Q: What does r2SCAN give for MoPd6Au (P4/mmm)?
A: The N(EF) with SOC is 0.49 per eV per atom.

Task: estimate the r2SCAN+rVV10 result for Cd3BeTe4 (P-43m).
Answer: ∂Eg/∂p 86.7 meV/GPa, calculated volumetric deformation potential of the energy gap -4.03 eV, calculated logarithmic volume derivative of the minimum direct bandgap -4.03 eV and bulk modulus under hydrostatic loading 46.5 GPa

Q: What does r2SCAN give for Y2Mn2Ge2C (C2/m)?
A: The G is 60.0 GPa, the elastic modulus (E) is 149 GPa, the Poisson's ratio ν is 0.24, the calculated density is 6.12 g cm⁻³, the bulk modulus under hydrostatic loading is 94.9 GPa and the elastic anisotropy (universal index) is 0.84.

Task: estimate the HSE06 with spin–orbit coupling result for orthorhombic Cu2GeSe3 (Imm2).
Answer: electron band mass 0.23 m0

Q: What does r2SCAN+U give for Ni6PdO8 (Fm-3m)?
A: The main component Vzz of the EFG tensor at Ni is -0.63 ×10²¹ V/m², the asymmetry parameter η of the Ni EFG tensor is 0.97, the Ni quadrupolar coupling magnitude is 2.48 MHz and the highest ν_NQR(Ni) is 1.42 MHz.

Task: estimate the r2SCAN shifted to the HSE06 gap result for Y5BiP6 (C2/m).
Answer: static index of refraction (electronic only) 3.70, clamped-ion dielectric permittivity ε(∞) 13.7, real part of the complex refractive index at 589 nm 4.52, static electronic birefringence 0.013, birefringence Δn at 589 nm 0.042 and photon energy at which the direct absorption coefficient reaches 1 μm⁻¹ 1.36 eV

Q: What does r2SCAN+rVV10 give for NaSnBrCl2 (P21/m)?
A: The average net Bader charge per Na atom is 0.89 e, the average net Bader charge per Sn atom is 1.29 e, the average net Bader charge per Br atom is -0.74 e and the average net Bader charge per Cl atom is -0.72 e.

Q: What does r2SCAN give for VNi4Pt3 (I4/mmm)?
A: The N(EF) is 0.78 per eV per atom.

Task: estimate the HSE06 result for BaCu2S2 (I4/mmm).
Answer: calculated Eg^dir 1.45 eV and calculated electronic band gap Eg with SOC included 1.44 eV
In experiments on BaCu2S2 (α, Pnma), the band gap is 2.3 eV.

Task: estimate the r2SCAN+rVV10 result for BaLaPt2Sb2 (P-3m1).
Answer: real relative permittivity (n² − k²) at 633 nm 1.4 and imaginary part of the relative permittivity at 633 nm 9.1

Q: What does r2SCAN give for InHfF5 (P21/c)?
A: The b-axis hole effective mass is 2.8 m0, the effective mass of holes at 4° to the c-axis is 3.8 m0 and the hole effective mass at 4° from the a* axis is 24 m0.

Task: estimate the r2SCAN result for CsCmMo2O8 (Pccm).
Answer: energy offset ΔE to the next same-spin valence band 0.07 eV

Q: What does r2SCAN give for Ti3Mn (Immm)?
A: The unscreened plasma frequency is 3.87 eV, the square root of the mean-square Fermi velocity is 3.66 ×10⁵ m/s, the product of resistivity and mean free path is 12.9 ×10⁻¹⁶ Ω m², the ωp,min is 3.44 eV, the Drude plasma energy (maximum over directions) is 4.38 eV and the ρλ along the most favorable axis is 9.90 ×10⁻¹⁶ Ω m².

Task: estimate the r2SCAN result for NbNiAuZn (P4mm).
Answer: average net Bader charge per Nb atom 0.96 e, average net Bader charge per Ni atom -0.57 e, average net Bader charge per Au atom -0.71 e and average net Bader charge per Zn atom 0.32 e

Task: estimate the r2SCAN with spin–orbit coupling result for Rb2Ag(BF4)F2 (P1).
Answer: valence-band spin splitting 3 meV and conduction-band spin splitting Δc 0.00 meV

Q: What does r2SCAN give for LaMn2B2 (I4/mmm)?
A: The mean atomic volume is 14.6 Å³/atom.

Task: estimate the r2SCAN+rVV10 shifted to the HSE06 gap result for C11H8Cl2N2O2 (P-1).
Answer: static index of refraction (electronic only) 1.78, clamped-ion dielectric permittivity ε(∞) 3.16, real part of the complex refractive index at 589 nm 1.82, static electronic birefringence 0.301, birefringence Δn at 589 nm 0.337 and reciprocal dispersive power 24

Task: estimate the r2SCAN result for La3Ir2Ga3 (C2/m).
Answer: N(EF) 0.41 per eV per atom

Q: What does r2SCAN with spin–orbit coupling give for Ni2Rh4Cu3 (C2/m)?
A: The magnetic anisotropy constant K is 0.34 MJ/m³, the MAE is 0.040 meV per magnetic atom, the magnetocrystalline anisotropy field μ₀H_A is 1.5 T, the dimensionless magnetic hardness (κ) is 1.15, the upper bound on (BH)_max is 64 kJ/m³ and the spin magnetisation is 0.57 T.

Task: estimate the r2SCAN+U shifted to the HSE06 gap result for ZnCoCm2O6 (R-3).
Answer: static index of refraction (electronic only) 2.58, clamped-ion dielectric permittivity ε(∞) 6.67, real part of the complex refractive index at 589 nm 2.84, static electronic birefringence 0.059, birefringence Δn at 589 nm 0.071 and photon energy at which the direct absorption coefficient reaches 1 μm⁻¹ 2.76 eV

Q: What does r2SCAN+U give for CaLaFeVO6 (Pc) (remark: One compound that might be among its lowest competing phases, Ca3Fe2V3O12 (structure by analogy, space group Ia-3d, with 80 atoms in its primitive cell), went uncalculated, so the energy above the hull may be too low)?
A: The energy above the ground-state hull is 18 meV atom⁻¹.

Q: What does r2SCAN give for Y2ZnGa3 (Pmm2)?
A: The N(EF) is 0.49 per eV per atom.

Task: estimate the r2SCAN result for LaPtCu4 (F-43m).
Answer: main component Vzz of the EFG tensor at La 0.00 ×10²¹ V/m², main component Vzz of the EFG tensor at Pt 0.00 ×10²¹ V/m², main component Vzz of the EFG tensor at Cu -3.39 ×10²¹ V/m², asymmetry parameter η of the Cu EFG tensor 0.00, Cu quadrupolar coupling magnitude 18.0 MHz and highest ν_NQR(Cu) 9.02 MHz

Task: estimate the r2SCAN result for Mo2Rh9Cu (P4/mmm).
Answer: color coordinate L* 89, CIELAB a* (+ red, − green) 1, CIE 1976 b* coordinate 1 and CIELAB chroma C* 1